{"compound": "V6NiPd", "space_group": "Pm-3", "method": "r2SCAN", "D(EF) [per eV per atom]": 0.94}
{"compound": "MnCsIO6", "space_group": "P312", "method": "r2SCAN", "total magnetic moment per atom [Bohr magnetons per atom]": 0.00}